When CuGaF6 (space group R-3) is calculated with r2SCAN and HSE06, the strongest infrared line wavenumber is 544 cm⁻¹, the absolute infrared intensity of the most intense band is 937 km/mol, the total IR intensity is 2485 km/mol and the wavenumber of the highest-lying longitudinal polar phonon is 650 cm⁻¹. When Ca5(PO4)3Cl (space group P63/m) is calculated with r2SCAN, the strongest infrared line wavenumber is 1026 cm⁻¹, the absolute infrared intensity of the most intense band is 4336 km/mol, the total IR intensity is 13086 km/mol and the wavenumber of the highest-lying longitudinal polar phonon is 1129 cm⁻¹.